Calculated properties

Task: estimate the r²SCAN+rVV10 result for o'-O₅P₂ [Pnma] (temp. 600 K).
Answer: median free path (heat carriers) 6.1 nm, median speed (heat carriers) 3.4 km/s and median lifetime (heat carriers) 2.0 ps

Q: What does r²SCAN + SOC give for holes in ZnBeS2 [Pmc21]?
A: The Seebeck coefficient at 300 K (doping 1e+18 per cm³) is 483 μV/K, the Seebeck coefficient at 300 K (doping 1e+19 per cm³) is 288 μV/K, the Seebeck coefficient at 300 K (doping 1e+20 per cm³) is 119 μV/K and the Seebeck coefficient at 300 K (doping 1e+21 per cm³) is 51 μV/K.